Computed values

At the r²SCAN level, BC4Sc3 in C2/m (non-spin-polarized) shows a heat of formation of -0.28 eV atom⁻¹.
According to PBE, Rb2KAlF6 in I4/m has a heat of formation of -3.16 eV atom⁻¹.
According to r²SCAN, AuCl4In in C2/c has a heat of formation of -1.01 eV atom⁻¹.
At the HSE06+D3 level, GeOSe2Sr in P212121 shows a heat of formation of -1.54 eV atom⁻¹.
At the HSE06 level, HfN4TiZn2 in Pc shows a heat of formation of -0.98 eV atom⁻¹.
According to r²SCAN, Ag3Na2O4 in C2/m has a heat of formation of -0.61 eV atom⁻¹.
According to r²SCAN, As2InLiSr in P3m1 has a heat of formation of -0.94 eV atom⁻¹.
According to r2SCAN+D4, (SCl2)(SF6)(Cl2)2 in P1 has a heat of formation of -1.05 eV atom⁻¹.
According to r2SCAN+U, Li8Mn2Pt3RuO16 in P1 has a heat of formation of -1.65 eV atom⁻¹.
According to r²SCAN, GaMoNbO7 in R3m has a heat of formation of -2.33 eV atom⁻¹.
According to r²SCAN, BiF7Sr in P21 has a heat of formation of -2.76 eV atom⁻¹.
According to r²SCAN, Eu2N3OY2 in P4/mmm has a heat of formation of -1.99 eV atom⁻¹.
According to r2SCAN+rVV10, LuYO2I2 in P4mm has a heat of formation of -3.00 eV atom⁻¹.
At the r²SCAN level, Rb2LiLaBr6 in Fm-3m shows a heat of formation of -2.05 eV atom⁻¹.
At the r2SCAN+U level, MnO6Pa2 in Cmcm shows a heat of formation of -3.56 eV atom⁻¹.
According to HSEsol, cesium thallium trichloride in Fm-3m has a heat of formation of -1.43 eV atom⁻¹.